MgZnAl4O8 (space group F-43m)
functional: PBEsol
bulk modulus: 197 GPa

monoclinic Cd1 Mg1 O3 Zn1 (space group C2/m)
functional: MACE-MPA-0 (machine-learned potential)
bulk modulus: 140 GPa

monoclinic Mg5 O10 Si2 Zn1 (space group C2/m)
functional: rigid-ion Morse (force field)
bulk modulus: 148 GPa

rhombohedral Cl4 La1 Rb1 (space group R-3m)
functional: PBE+D3(BJ)
bulk modulus: 26 GPa

MgZnCd2O4 (space group Cmc21)
functional: MACE-MPA-0 (machine-learned potential)
bulk modulus: 102 GPa

orthorhombic Hf1 S4 W1 (space group Imma)
functional: PET-OMAD-S (machine-learned potential)
bulk modulus: 60 GPa

rhombohedral ordered Sn0.5Si0.5C (space group R3m)
functional: PET-OMat-S (machine-learned potential)
bulk modulus: 157 GPa

tetragonal Al6 Ir1 Ni2 Pt1 Rh2 (space group I4mm)
functional: MACE-MPA-0 (machine-learned potential)
bulk modulus: 196 GPa

orthorhombic Mg3 Sn1 (space group Cmmm)
functional: PET-OMat-S (machine-learned potential)
bulk modulus: 45 GPa

zinc-blende InSb (space group F-43m)
functional: PBEsol
bulk modulus: 43 GPa
observed: bulk modulus = 45.6 GPa (zincblende, ultrasonic)

trigonal C2 Ge1 Si2 Sn1 (space group P3m1)
functional: PET-OMat-S (machine-learned potential)
bulk modulus: 109 GPa

monoclinic Al1 In1 O3 (space group Cm)
functional: SevenNet-l3i5 (machine-learned potential)
bulk modulus: 96 GPa

cubic As3 Li4 P1 Zn4 (space group P-43m)
functional: PET-OMAD-S (machine-learned potential)
bulk modulus: 61 GPa

BaScO2F (space group P4/mmm)
functional: LDA
bulk modulus: 142 GPa

NbW4 (space group I4/mmm)
functional: PBEsol
bulk modulus: 296 GPa

HfZr2Ti2N5 (space group R3m)
functional: SevenNet-l3i5 (machine-learned potential)
bulk modulus: 256 GPa

trigonal Al1 As3 Ga1 In1 (space group P3m1)
functional: PBEsol
bulk modulus: 66 GPa

orthorhombic Mo1 Ta2 (space group Fmmm)
functional: EAM (force field)
bulk modulus: 216 GPa

rhombohedral Al2 Ga1 In1 P4 (space group R3m)
functional: PBE
bulk modulus: 74 GPa

Ti4PdPt3Sn3Si (space group R3m)
functional: PET-OMAD-S (machine-learned potential)
bulk modulus: 143 GPa

monoclinic Ag2 In3 Na1 S6 (space group C2/m)
functional: PET-OMat-S (machine-learned potential)
bulk modulus: 39 GPa

InGaAl2Sb4 (space group Cm)
functional: MACE-MPA-0 (machine-learned potential)
bulk modulus: 48 GPa

Cd3HgSe4 (space group P-43m)
functional: PET-OMat-S (machine-learned potential)
bulk modulus: 44 GPa

rhombohedral Bi1 K2 O6 Sb1 (space group R3)
functional: LDA
bulk modulus: 72 GPa